| crystal | space group | method | shear modulus [GPa] | Young's modulus [GPa] |
|---|---|---|---|---|
| orthorhombic Al3Mo | No. 71 | r2SCAN | 97.1 | 239 |
| cubic CeNaRb2F6 | No. 225 | r2SCAN+U | 16 | 43 |
| orthorhombic Ta2UO7 | No. 74 | r2SCAN+U | 102 | 250 |
| orthorhombic Al2CaSr5O8F2 | No. 42 | r2SCAN | 64 | 159 |